## Fe$_{7}$O$_{12}$Zn$_{2}$ [C2/m]
r2SCAN+U results
calculated energy band gap: 0.67 eV

## Sc$_{4}$Se$_{5}$ [P$\bar{1}$]
r2SCAN+rVV10 results
mean atomic volume: 21.9 A^3/atom

## Na2OsVO6 [C2/m], (111) surface
r2SCAN meta-GGA results
remark: perhaps lowered by a distortion
surface energy σ: 0.92 J/m²

## O$_{5}$RuY$_{2}$ [P2$_{1}$/c]
r2SCAN+rVV10 results
mean atomic volume: 12.4 A^3/atom